Computed values

HSE gives trigonal As$_{14}$Be$_{13}$MgSr$_7$ (#143) a computed energy gap of 1.2 eV.
r²SCAN predicts that monoclinic CsHf$_4$Lu$_4$O$_{16}$Rb$_3$ (#12) has a computed energy gap of 4.3 eV.
an optimally tuned hybrid with spin-orbit coupling predicts that orthorhombic InS (#58) has a computed energy gap of 2.0 eV. When InS (Pnnm) is measured, the band gap is 1.9 eV (orthorhombic).
DD-r2SCANH with spin-orbit coupling predicts that orthorhombic Al$_2$As$_2$GeO$_{12}$Si (#35) has a computed energy gap of 5.7 eV.
HSE predicts that trigonal Al$_7$BC$_{28}$N$_8$Si$_{28}$ (#156) has a computed energy gap of 2.8 eV.
DD-r2SCANH with spin-orbit coupling predicts that monoclinic Mg$_2$S$_3$Zn (#9) has a computed energy gap of 5.0 eV.
r²SCAN predicts that rhombohedral Ac$_2$GeMgO$_6$ (#148) has a computed energy gap of 4.8 eV.
DD-RSH-CAM predicts that triclinic Ca$_3$Li$_6$MgN$_8$P$_2$ (#1) has a computed energy gap of 4.8 eV.